Ti4BN2 [#63], single iron impurity atom | PBEsol | enthalpy of solution of Fe substituting for B: 0.45 eV | B-site substitutional solution enthalpy of Fe at solute saturation: 0.96 eV | volume change per Fe atom substituting for B: 5.3 Å³
GaInAg2O4 [#164] | r2SCAN | elongation of the Wulff shape: 2.03 | flatness of the equilibrium crystal shape: 1 | percentage of total facet area from the dominant form in the equilibrium morphology: 70 % | area-weighted mean surface energy from the Wulff construction: 0.821 J m⁻² | nanoparticle formation energy (size 5 nm): -1.189 eV/atom | Wulff shape sphericity Ψ: 0.86
langasite-type TaFe3Sr3Si2O14 | HSE06 | calculated band gap: 4.1 eV
CrNb36Si23 [#25], (011) surface, no spin | PBEsol | surface formation energy: 2.4 J m⁻²